Calculated properties

formula & system & theory & remark & result \\
\hline
loss of one O atom from adsorbed MoO2Cl2 to the Mo(110) surface, leaving MoOCl2* and O*, at an oxygen precoverage of 6.2 atoms per nm² & 1.12 nm² cell & RPBE//rev-vdW-DF2 & the layer rearranges into a higher form than its reference, and a lower one may exist; an adsorbed state may be short-lived & Ea,rev (from separately adsorbed products) 0.53 eV \\
SiH4* → SiH3* + H* on Ru(0001) precovered with 11.8 Si/nm² & 1.02 nm² cell & optB88-vdW//rev-vdW-DF2 & the same calculation in rev-vdW-DF2 missed its lab check on clean surfaces' barriers; the surface itself rearranges; the layer rearranges into a lower form than its reference; the layer has a lower arrangement that the search missed & Ea,rev (from separately adsorbed products) 1.70 eV \\
reaction Co(CH3NC(CH3)NCH2)* → Co* + CH3NC(CH3)NCH2* on Co/Si-terminated CoSi(100) precovered with 6.8 SiCl per nm² & 1.17 nm² cell & rev-vdW-DF2 & this method missed its lab check on clean surfaces' barriers; the layer rearranges into a higher form than its reference, and a lower one may exist; an adsorbed state may be short-lived; the layer has a lower arrangement that the search missed; the saddle has no imaginary mode on a rigid slab; the layer rearranges into a lower form than its reference & Ea,rev (from separately adsorbed products) 0.69 eV \\
H2(ads) → 2 H(ads) on acac-covered Rh(111) (1.3 ligands nm⁻²) & 1.57 nm² cell, acac: acetylacetonate & optB88-vdW//rev-vdW-DF2 & the same calculation in rev-vdW-DF2 missed its lab check on clean surfaces' barriers & Ea,rev (from separately adsorbed products) 0.56 eV; TS energy vs. gas-phase reactant -0.34 eV \\
reaction SiCH3* + H* → CH4* + Si* on Si-terminated tetragonal MoSi2(112) precovered with 14.5 O per nm² & 1.24 nm² cell & RPBE//rev-vdW-DF2 & the surface itself rearranges; the layer rearranges into a higher form than its reference, and a lower one may exist; the layer has a lower arrangement that the search missed; may include a further rebuilding of the surface; the products may have a lower form, or attract & Ea,rev (from separately adsorbed products) 1.12 eV \\